Simulation summary

At the ωB97M-V/C-PCM//B3LYP-D4 level, Ge–Ge bond oxidation in GeH2(GeH3)-GeH3 (a germanium cluster model) by H2O2 in aqueous solution (+6 explicit H2O, 1 M etchant, 1-step oxidation) (remark: this method missed its lab check) shows a Gibbs energy change ΔG for forming the prereaction complex from the separated reactants at 25 °C of 42.0 kJ mol⁻¹, a Gibbs energy of the transition state relative to the separated reactants (2 Ge-O bonds form, Ge-Ge breaks and O-O breaks, 25 °C) of 184.8 kJ mol⁻¹ and a ΔG_PC relative to isolated reactants (T = 25 °C) of -311.9 kJ mol⁻¹. According to r2SCAN+rVV10, the reaction InCl3(g) → InCl2* + Cl* (dissociative adsorption) at neighbouring atoms of two dimers in one row (bare Si and bare Si) on otherwise hydrogen-covered silicon (001)-(2×1) surface (lateral cell area of 2.36 nm²) (remark: not checked against measurements) has an energy of the product relative to the separated reactants of -3.25 eV. According to HSE06, a nearest-neighbor v_Y–Ga_Y pair in C-type Y2O3 (lowest-energy structure on the migration pathway) (remark: a rival form or path lies close; not checked against measurements) has a trace of the relaxation volume tensor for q = -3, E_F at the VBM of 7.9 Å3 and a charge-state -3 relaxation volume, Fermi level pinned to the conduction band edge of -6.0 Å3. According to LAK on r2SCAN geometries, an In atom (bonded to 6 O; 3.83 Å from the defect) at interstitial H (charge -1; as a hydroxyl; nearest metals In at 2.4 Å, In at 2.5 Å, Zn at 2.6 Å, In at 2.7 Å and In at 2.8 Å) in amorphous In-Zn oxide (In:Zn = 2:1) (remark: such values missed their lab check, which had only other elements; a learned potential made the glass; it may ionize in a larger cell; metals trap two of the electrons, and in HSE06 such forms are almost never as stable as charge +1; includes a lasting rearrangement of the glass; the sign means little, as η is near 1) has a ¹¹⁵In quadrupolar coupling constant C_Q of -88 MHz. At the PBE0-D3(BJ)/SMD//B3LYP-D4 level, hydrolysis of the Si–O bond in the SiO2 cluster model Si(OH)F2-OSiH3 by H2O in aqueous solution (associative route in pure H₂O, 4 explicit waters in addition to the reactants) (remark: this method missed its lab check) shows a G(INT3, adduct) − G(separated reactants) at 25 °C of 41.8 kJ mol⁻¹ and a ΔG_PC relative to isolated reactants (T = 25 °C) of 13.5 kJ mol⁻¹. According to HSE06 on r2SCAN+rVV10 geometries, Li and Si co-doped wurtzite GaN (2.08% and 4.17% of cation sites, respectively) (σ = 0, Ga45Si2LiN48 SQS (one configuration), homogeneous P reversal, wurtzite → h-BN-like → inverted wurtzite) (remark: not checked against measurements) has an activation barrier for ferroelectric switching of 471.7 meV per formula unit. According to transition-state theory on RPBE, Ta/Au(111) (single adatom, 1.5% biaxial compression) (remark: not checked against measurements; a lower route may have been missed; a lower site may have been missed; the adatom is metastable, as it's lower once it enters or rearranges the surface; the prefactor is assumed, and may be tenfold off; only a scale, as the barrier is under 3 kT) has a single-path rate of place exchange between adatom and surface atom at 25 °C of 2.1e+12 s⁻¹, a single-path rate of place exchange between adatom and surface atom at 100 °C of 3.3e+12 s⁻¹, a single-path rate of place exchange between adatom and surface atom at 250 °C of 5.9e+12 s⁻¹ and a single-path rate of place exchange between adatom and surface atom at 400 °C of 8.7e+12 s⁻¹. According to r²SCAN, an In atom (with a share of the trapped electrons; neighbours O at 2.17, 2.25, 2.26 and 2.42 Å; nearest metal Zn at 2.65 Å; 3.68 Å from the defect) at an O vacancy holding one H (charge -1; as H on metal; the missing O was bonded to 3 In and 1 Zn; nearest metals In at 2.0 Å, In at 2.1 Å, Zn at 2.4 Å, Zn at 3.2 Å and Zn at 3.2 Å) in amorphous indium gallium zinc oxide with an atomic ratio of In:Ga:Zn = 2:1:3 (remark: such values missed their lab check, which had only other elements; a learned potential made the glass; it may ionize in a larger cell; metals trap two of the electrons, and in HSE06 such forms are almost never as stable as charge +1; includes a lasting rearrangement of the glass) has a ¹¹⁵In quadrupolar coupling constant C_Q of -273 MHz and an asymmetry parameter η of the electric field gradient tensor of 0.67. At the r²SCAN level, a Zn atom (neighbours O at 1.91, 1.96, 2.04 and 2.05 Å; nearest metal Ga at 2.98 Å; 2.41 Å from the defect) at interstitial H (charge +1; as a hydroxyl; nearest metals Zn at 2.4 Å, Ga at 2.5 Å, In at 2.7 Å, Zn at 2.8 Å and Zn at 2.9 Å) in amorphous indium gallium zinc oxide with an atomic ratio of In:Ga:Zn = 1:2:1 (remark: such values missed their lab check; a learned potential made the glass) shows a ⁶⁷Zn quadrupolar coupling constant C_Q of 26.5 MHz and an asymmetry parameter η of the electric field gradient tensor of 0.45. At the rev-vdW-DF2 level, an ordered monolayer of the amine C12H27N (R-NH2 → RNH2*, R = dodecyl) on pristine Nb(110) (molecular coverage 3.72 nm⁻², 2 per periodic cell) (remark: this kind of calculation missed its lab check) shows an adlayer thickness from the outermost atom of the uncoated surface to that of the adsorbates, disregarding hydrogen of 12.3 Å. At the PBEsol level, a single quintuple layer of In2Se2Te in the α-In2Se3 type with Se-In-Te-In-Se atomic sheets from the bottom (in a form with sixfold metals and the middle anion off-centre, on the polar form's lattice) (remark: not checked against measurements; rough, as the gap is nearly or fully closed; the gap closes away from the polar form, so it's sensitive to the k-mesh) shows an E − E_polar of -81.42 meV per 5-atom cell. At the r²SCAN level, Zr on Nb's site in NbC (Fm-3m) (remark: not checked against measurements) shows a solution energy of Zr relative to bulk Zr and bulk Nb of -0.78 eV.